Q: What does vdW-DF-cx give for MgIn2O2Cl4 (space group C2/m)?
A: The total magnetic moment per atom is 0.00 Bohr magnetons per atom.

Q: What does DFT (r2SCAN) give for Cu6GaAl (space group Pmm2)?
A: The crystallographic density Dx is 8.20 g/cc, the energy relative to competing phases is 2 meV per atom, the cohesive energy (E_coh) is 3.88 eV atom⁻¹ and the total DOS at the Fermi energy is 0.30 per eV per atom.

Q: What does DFT (r2SCAN) give for LaPt2In (space group P63/mmc)?
A: The total magnetic moment per atom is 0.00 Bohr magnetons per atom.

Q: What does DFT (r2SCAN) give for Sr3Pd13Sb2 (strontium palladium antimonide) (space group No. 123)?
A: The cell volume per atom is 18.8 Å3/atom.

Task: estimate the DFT (r2SCAN) result for NiAs-type IrSb.
Answer: crystallographic density Dx 13.34 g/cc, energy relative to competing phases 95 meV per atom, cohesive energy (E_coh) 5.07 eV atom⁻¹ and total DOS at the Fermi energy 0.45 per eV per atom

Task: estimate the PySCF (B3LYP-D4) result for the (HF)(HCl)4 structure.
Answer: binding energy per molecule 15.9 kJ mol⁻¹, relative non-additivity ΔE_nonadd/ΔE_int 33.4 % and lowest monomer removal energy 34.9 kJ mol⁻¹

Q: What does DFT (r2SCAN) give for K2PtS2 (potassium platinum sulfide) (space group No. 71)?
A: The ΔHf is -1.12 eV atom⁻¹.

Task: estimate the r2SCAN+rVV10 result for the (01-11) surface of BaGa2H2 (space group P-3m1).
Answer: surface energy γ 0.95 J/m2